DFT results

r2SCAN+D3(BJ)-ATM predicts that Zr2N2O (space group C2/m) has an average volume per atom of 13.9 Å³/atom.